{"compound": "an extra Ni atom in amorphous Al2SiO5", "system": "charge -1, Fermi level at mid-gap, mean over cells' lowest sites", "method": "PBEsol on r2SCAN geometries", "remark": "not checked against measurements; a learned potential made the glass", "solution energy with bulk nickel as the reference state [eV]": 3.96, "E_sol vs. isolated Ni atom [eV]": -1.50}
{"compound": "HfC", "space_group": "Fm-3m", "system": "Mo-for-Hf substitution, chemical potentials bounded by the elemental phases or spontaneous vacancy formation, competing compounds not considered", "method": "optB86b-vdW on r2SCAN geometries", "remark": "not checked against measurements", "solution energy of Mo under Hf-rich conditions, relative to bulk Mo [eV]": 1.40, "solution energy of Mo under C-rich conditions, relative to bulk Mo [eV]": -0.01}
{"compound": "NbAl3", "space_group": "I4/mmm", "system": "Ga on Nb's site", "method": "optB86b-vdW on r2SCAN geometries", "remark": "not checked against measurements", "solution energy of Ga relative to bulk Ga and bulk Nb [eV]": 3.27}
{"compound": "Re", "space_group": "P6_3/mmc", "system": "Zr on a lattice site", "method": "r²SCAN", "remark": "not checked against measurements", "E_sol(Zr) vs. bulk Zr [eV]": 1.14}